{"compound": "bare InP(110) following chlorine adsorption, 10.9 × 10¹⁴ cm⁻² Cl added", "system": "removal of one surface atom as InCl3(g), 1.47 nm² supercell", "method": "HSE06//r2SCAN+rVV10", "remark": "not checked against measurements; a rebuilt layer, which a real surface needn't reach; an upper bound", "E_removal (easiest site found, any ligands from the surface) [eV]": 1.48}
{"compound": "hydroxylated α-Al2O3(0001) with 15.3 × 10¹⁴ bridging OH cm⁻² and 0.7 × 10¹⁴ adsorbed HF cm⁻²", "system": "removal of one surface atom as H2O(g), 1.37 nm² supercell", "method": "HSE06//r2SCAN+rVV10", "remark": "not checked against measurements; a rebuilt layer, which a real surface needn't reach; an upper bound", "E_removal (easiest site found, any ligands from the surface) [eV]": 0.45}
{"compound": "monolayer MoS2, after adsorbing 2.9 Cl per nm²", "system": "removal of one surface atom as SCl2(g), 1.40 nm² cell", "method": "HSE06//r2SCAN+rVV10", "remark": "not checked against measurements; a rebuilt layer, which a real surface needn't reach; an upper bound; this coverage is unstable against its neighbours, or a lower structure was missed", "E_removal (easiest site found, any ligands from the surface) [eV]": 3.04}
{"compound": "rearranged form of bare C54-TiSi2(001), after adsorbing 7.7 Cl per nm²", "system": "removal of one surface atom as TiCl(g), 1.57 nm² cell", "method": "rev-vdW-DF2//r2SCAN+rVV10", "remark": "not checked against measurements; a rebuilt layer, which a real surface needn't reach; an upper bound", "E_removal (easiest site found, any ligands from the surface) [eV]": 6.26}
{"compound": "rearranged hydroxylated h-La2O3(0001) (OH-terminated) + 3.3 adsorbed HF/nm²", "system": "removal of one surface atom as H2O(g), 1.20 nm² supercell", "method": "r2SCAN+rVV10", "remark": "not checked against measurements; a rebuilt layer, which a real surface needn't reach; an upper bound", "E_removal (easiest site found, any ligands from the surface) [eV]": 1.32}
{"compound": "surface-fluorinated rutile SnO2(110) with F in terminal (4.7 nm⁻²) and bridging (4.7 nm⁻²) sites, plus 2 F in place of each of 2.3 O atoms per nm²", "system": "removal of one surface atom as SnF4(g), 1.29 nm² supercell", "method": "RPBE//r2SCAN+rVV10", "remark": "not checked against measurements; a rebuilt layer, which a real surface needn't reach; an upper bound; sensitive to the slab's thickness", "E_removal (easiest site found, any ligands from the surface) [eV]": 0.84}
{"compound": "initially bare Pt(111), after adsorbing 7.5 Br per nm²", "system": "removal of one surface atom as PtBr(g), 0.80 nm² cell", "method": "RPBE//r2SCAN+rVV10", "remark": "not checked against measurements; a rebuilt layer, which a real surface needn't reach; an upper bound", "E_removal (easiest site found, any ligands from the surface) [eV]": 3.18}
{"compound": "initially bare m-HfO2(-111) after adsorption of 3.1 HBr/nm²", "system": "removal of one surface atom as H2O(g), 1.31 nm² supercell", "method": "r2SCAN+rVV10", "remark": "not checked against measurements; a rebuilt layer, which a real surface needn't reach; an upper bound", "E_removal (easiest site found, any ligands from the surface) [eV]": 1.43}
{"compound": "rearranged form of amorphous Si3N4 with F and NH, after replacing 0.9 N per nm² by 3 F each", "system": "removal of one surface atom as SiF4(g), 1.16 nm² supercell", "method": "HSE06//r2SCAN+rVV10", "remark": "not checked against measurements; an upper bound; one patch of a glass that a learned potential made", "E_removal (easiest site found, any ligands from the surface) [eV]": 5.27}
{"compound": "originally adsorbate-free Si(100) with buckled dimer rows in p(2×2) order, with 8.5 Cl nm⁻² added by adsorption", "system": "removal of one surface atom as SiCl4(g), 1.18 nm² supercell", "method": "rev-vdW-DF2//r2SCAN+rVV10", "remark": "not checked against measurements; a rebuilt layer, which a real surface needn't reach; an upper bound", "E_removal (easiest site found, any ligands from the surface) [eV]": 1.99}
{"compound": "Cl/Ag(100) with 18.1 Cl atoms nm⁻² adsorbed on the originally clean surface", "system": "removal of one surface atom as Ag(g), 1.33 nm² supercell", "method": "RPBE//r2SCAN+rVV10", "remark": "not checked against measurements; a rebuilt layer, which a real surface needn't reach; an upper bound", "E_removal (easiest site found, any ligands from the surface) [eV]": 2.55}
{"compound": "chlorine-modified NiSi(010) (initially bare, 7.1 adsorbed Cl/nm², Pnma indexing with b as the smallest lattice constant)", "system": "removal of one surface atom as Ni(g), 1.13 nm² supercell", "method": "rev-vdW-DF2//r2SCAN+rVV10", "remark": "not checked against measurements; a rebuilt layer, which a real surface needn't reach; an upper bound; the starting surface has a lower form", "E_removal (easiest site found, any ligands from the surface) [eV]": 5.60}